Formula  Symmetry  System  Theory  Remark  Result  experimental value
Pb3O4 (lead tetroxide)  No. 135  Mo substituting for Pb (Mo_{Pb}) (3-fold site), 1 of 12 replaced  HSE  doubtful: it includes the strain energy of another functional's geometry  ΔE_sub -3.21 eV  -
ZrPdAg  No. 107  -  r2SCAN+SOC  -  V/N 18.0 A^3/atom  -
In2O3 (indium sesquioxide)  No. 194  -  HSE  -  calculated E_gap 2.21 eV  In2O3 (cubic bixbyite, Ia-3): band gap 2.9 eV (indirect)
Ti2Zr2MoC5  No. 160  -  r2SCAN+rVV10  -  D(E) averaged from about 0.4 eV below to about 0.4 eV above EF 0.241 states/eV per atom  -